Simulation summary

romarchite (OSn) by rev-vdW-DF2 -> calculated band gap 0.22 eV; vs experimental value: band gap 0.7 eV (indirect, approximate)
In4P2AsSb in P-4m2, at 6 GPa by DFT (PBEsol) -> calculated band gap 0.17 eV
H2O5SZn in P-1, under biaxial strain of -1.2% in the (100) plane by DFT (PBEsol) -> calculated band gap 4.52 eV
antifluorite Rb2Se in Fm-3m, +0.8% biaxial strain in the (110) plane by PBE+D3(BJ) -> calculated band gap 1.94 eV
HfSSe in P3m1 by PBE0@PBE -> calculated band gap 1.96 eV
NbO5Ta in I4mm by AM05 -> calculated band gap 1.29 eV
Se4SnZr, nanosheet, biaxially strained in plane by +6% by PBE+rVV10L -> calculated band gap 0.00 eV
wurtzite CSn by HSE06@PBE -> calculated band gap 1.73 eV